[DFT-r2SCAN] Sr2LaAl9 [R-3m]: nearest neighbours (Al–Al) = 2.70 Å, nearest neighbours (La–Al) = 3.33 Å, nearest neighbours (Sr–Al) = 3.34 Å
[r²SCAN+rVV10] Cl6NaO2Re2 [Immm, #71]: nearest neighbours (Re–O) = 1.85 Å, nearest neighbours (Re–Cl) = 2.37 Å, nearest neighbours (Na–Cl) = 2.97 Å
[r²SCAN+U shifted to the HSE06 gap] F8Ga2Ti [C2/m, #12]: onset of direct absorption at 1 per μm = 3.18 eV, calculated onset above band gap = 0.00 eV, onset of direct absorption at 10 per μm = 3.26 eV, direct absorption at 589 nm = 0.00 per μm, efficiency of an ideal solar cell 0.5 μm thick by direct absorption = 2.9 %
[DFT-r2SCAN] Hf2Fe3Ir [R-3m]: resistivity times mean free path along worst axis = 14.8 ×10⁻¹⁶ Ω m², spin polarisation of current = 6 %
[DFT-r2SCAN] Ca2Ge3Zn6 [P-62m, #189]: electrons per atom (filled shells, Zn 3d) = 10, band centre from the Fermi level (filled shells, Zn 3d) = -7.70 eV, electrons per atom (filled shells, Ge 4s) = 1.7, band centre from the Fermi level (filled shells, Ge 4s) = -8.97 eV, electrons per atom (filled shells, Ge 4p) = 4.2, band centre from the Fermi level (filled shells, Ge 4p) = -2.96 eV
[DFT-r2SCAN] La6PtN4 [Cmcm]: volume = 21 Å³/atom
[DFT-r2SCAN] C2PtTi3 [P63/mmc, #194]: mean interband ε2 from 800 to 2500 nm = 31
[DFT-r2SCAN] Ge2Sc5Sn2 [Cmce, #64]: electrons per atom (filled shells, Ge 4s) = 1.4, band centre from the Fermi level (filled shells, Ge 4s) = -8.58 eV, electrons per atom (filled shells, Ge 4p) = 3.3, band centre from the Fermi level (filled shells, Ge 4p) = -2.45 eV
[r²SCAN shifted to the HSE06 gap] Na2CoCuH6 [P-3m1]: calculated onset above band gap = 0.34 eV, onset of direct absorption at 10 per μm = 2.91 eV, direct absorption at 589 nm = 0.00 per μm, efficiency of an ideal solar cell 0.5 μm thick by direct absorption = 12.4 %
[r²SCAN+rVV10] C5H8BrCuF2NO2 [P21/m, #11]: quadrupole coupling size (Cu) = 113 MHz, highest NQR line (Cu) = 59.1 MHz, field gradient Vzz (O) = -12.8 ×10²¹ V/m², field gradient's asymmetry (O) = 0.74, quadrupole coupling size (O) = 7.90 MHz, highest NQR line (O) = 2.18 MHz
[DFT-r2SCAN] Ca2IrRh3Si4 [P-4m2, #115] (remark: metallic, and in good metals electrons carry most of the heat): bulk over shear modulus = 3.01, longitudinal sound speed = 5.52 km/s, transverse sound speed = 2.65 km/s, mean sound speed = 2.98 km/s, Debye temperature = 347 K, minimum lattice thermal conductivity = 0.92 W/(m K)
[DFT-HSE06] O14P4Pd3Tl2 [Imma, #74]: calculated band gap = 3.4 eV
[DFT-r2SCAN] WPd12Ga3 [P4/mmm]: resistivity times mean free path along worst axis = 48.2 ×10⁻¹⁶ Ω m²
[DFT-r2SCAN] Ti2Pt9Au [P4/mmm]: unscreened plasma energy of free electrons = 4.25 eV, least unscreened plasma energy over polarisations = 2.96 eV, plasmonic quality −ε1/ε2 at 633 nm = 0.02, sunlight absorbed by an opaque piece = 35 %, daylight through a 10 nm film = 10 %, width of hyperbolic range = 0.00 eV
[r²SCAN+rVV10] C3H5N4NaO6 [P21/c, #14]: elastic constant (C11) = 25.2 GPa, elastic constant (C12) = 12.5 GPa, elastic constant (C13) = 15.8 GPa, elastic constant (C22) = 41.3 GPa, elastic constant (C23) = 18.4 GPa, elastic constant (C33) = 35.9 GPa
[DFT-r2SCAN] PtCuAl [C2/m]: elastic constant (C11) = 270 GPa, elastic constant (C12) = 168 GPa, elastic constant (C13) = 132 GPa, elastic constant (C22) = 243 GPa, elastic constant (C23) = 128 GPa, elastic constant (C33) = 279 GPa
[DFT-r2SCAN] Ba2CaO6Ru [Fm-3m, #225]: formation energy = -2.4 eV/atom
[DFT-r2SCAN] Ba4Nb3O10 [I4/mmm, #139]: mean Bader basin volume (Ba) = 22.4 Å³, mean Bader basin volume (Nb) = 10.0 Å³, mean Bader basin volume (O) = 13.1 Å³
[DFT-r2SCAN] ordered Sr0.5Ca0.5NpO4 [P2/c, #13]: nearest neighbours (Np–O) = 1.95 Å, nearest neighbours (Ca–O) = 2.39 Å, nearest neighbours (Sr–O) = 2.52 Å
[DFT-r2SCAN] MnAu5Zn4 [P4/mmm]: reflectance (450 nm) = 60 %, reflectance (550 nm) = 63 %, reflectance (633 nm) = 75 %, reflectance (650 nm) = 78 %
[r²SCAN+rVV10] HfSbTe [Immm]: reflectance (450 nm) = 41 %, reflectance (550 nm) = 45 %, reflectance (633 nm) = 47 %, reflectance (650 nm) = 47 %
[DFT-r2SCAN] AlCaCuNi [R3m, #160]: interband ε2 (0.5 eV) = 33, interband ε2 (0.75 eV) = 14, interband ε2 (1 eV) = 11, interband ε2 (1.25 eV) = 14, interband ε2 (1.5 eV) = 9.0, interband ε2 (2 eV) = 8.9
[DFT-r2SCAN] CuFePd [C2/m, #12]: magnetisation = 1.01 T, spin polarisation at Fermi level = -43 %
[r²SCAN+rVV10] In2Sb3 [R-3m, #166]: volume = 29 Å³/atom